Computed values

Compound  Case  Theory  Remark  Result
6-atom Cu nanocluster on β-Si3N4(10-10) whose surface holds 4.5 NH2 and 4.5 NH per nm²  most favorable adsorption geometry found, cluster unreacted with the surface  PBEsol  the same calculation in r2SCAN+rVV10 missed its lab check  E_form per atom (vs. bulk metal) 1.39 eV; per-atom atomisation energy of the adsorbed cluster into gas-phase atoms, leaving the clean slab 2.68 eV; dissociation energy into adsorbed 4-atom and 2-atom clusters 1.83 eV; dissociation energy into adsorbed 3-atom and 3-atom clusters 2.35 eV
5-atom Ru cluster on α-cristobalite SiO2(101) at 4.9 F nm⁻²  most favorable adsorption geometry found, cluster unreacted with the surface  PBEsol  the same calculation in r2SCAN+rVV10 missed its lab check; rests on an intact structure that is metastable against reacting with the surface  E_form per atom (vs. bulk metal) 3.42 eV; per-atom atomisation energy of the adsorbed cluster into gas-phase atoms, leaving the clean slab 4.35 eV; dissociation energy into adsorbed 3-atom and 2-atom clusters 6.97 eV
2-atom Cu cluster on bare C54-TiSi2(001)  lowest-energy isomer located, incl. any surface reaction  r²SCAN+rVV10  this method missed its lab check; it reacts with the surface, and a lower structure may well be missing; the thin slab distorts; the surface is metastable, as it has a lower form  E_form per atom (vs. bulk metal) 0.04 eV; per-atom atomisation energy of the adsorbed cluster into gas-phase atoms, leaving the clean slab 4.10 eV
a 6-atom Pd cluster on bare θ-TaN(0001), ending in Ta  lowest form found, unreacted with the surface  r²SCAN+rVV10  this method missed its lab check; a larger cell may hold a lower, longer shape; the program warned about an electronic state; the slab's magnetism may be an artefact; this method wrongly makes the bulk metal magnetic  E_form per atom (vs. bulk metal) -1.01 eV
cluster of 3 W atoms on the 2×1-reconstructed Si(100) surface with one H adsorbed on each dimer atom  lowest-energy isomer located, incl. any surface reaction  r²SCAN+rVV10  this method missed its lab check; an atom lies within the surface; it reacts with the surface, and a lower structure may well be missing  E_form per atom (vs. bulk metal) 2.61 eV; per-atom atomisation energy of the adsorbed cluster into gas-phase atoms, leaving the clean slab 5.74 eV
a 3-atom Ru cluster on bare monoclinic HfO2(-111)  lowest form found, unreacted with the surface  r²SCAN+rVV10  this method missed its lab check  E_form per atom (vs. bulk metal) 2.95 eV; per-atom atomisation energy of the adsorbed cluster into gas-phase atoms, leaving the clean slab 3.72 eV
Co6/Ti(0001)  most favorable adsorption geometry found, cluster unreacted with the surface  r²SCAN+rVV10  this method missed its lab check; a larger cell may hold a lower, longer shape; the slab's magnetism may be an artefact; its magnetic state differs between methods; the reference is hcp Co, though this method puts fcc lower  E_form per atom (vs. bulk metal) 0.37 eV
5-atom Ag nucleus on a substrate-free MoS2 monolayer with one S vacancy for every 16 top S sites  most favorable adsorption geometry found, cluster unreacted with the surface  r²SCAN+rVV10  this method missed its lab check  E_form per atom (vs. bulk metal) 1.05 eV; per-atom atomisation energy of the adsorbed cluster into gas-phase atoms, leaving the clean slab 2.12 eV
a 5-atom Cu cluster on bare Ge(100), with buckled dimers (p(2×2))  lowest form found, unreacted with the surface  PBEsol  the same calculation in r2SCAN+rVV10 missed its lab check; may include a change of the surface itself; an atom lies within the surface  E_form per atom (vs. bulk metal) 0.70 eV; per-atom atomisation energy of the adsorbed cluster into gas-phase atoms, leaving the clean slab 3.38 eV; dissociation energy into adsorbed 3-atom and 2-atom clusters -0.43 eV
a 2-atom Ru cluster on bare monoclinic ZrO2(-111)  lowest form found, unreacted with the surface  rev-vdW-DF2  the same calculation in r2SCAN+rVV10 missed its lab check  E_form per atom (vs. bulk metal) 3.35 eV; per-atom atomisation energy of the adsorbed cluster into gas-phase atoms, leaving the clean slab 3.81 eV
5-atom Cu cluster on TiN(111), with a full layer of O in the places of the next N, and H on one O in three  most favorable adsorption geometry found, cluster unreacted with the surface  RPBE  the same calculation in r2SCAN+rVV10 missed its lab check; an idealized termination  E_form per atom (vs. bulk metal) 1.25 eV; per-atom atomisation energy of the adsorbed cluster into gas-phase atoms, leaving the clean slab 1.79 eV; dissociation energy into adsorbed 3-atom and 2-atom clusters 1.35 eV
adsorbed ruthenium cluster of 3 atoms on clean IrO2(110)  most favorable adsorption geometry found, cluster unreacted with the surface  PBEsol  the same calculation in r2SCAN+rVV10 missed its lab check; the thin slab distorts  E_form per atom (vs. bulk metal) 1.98 eV; per-atom atomisation energy of the adsorbed cluster into gas-phase atoms, leaving the clean slab 5.79 eV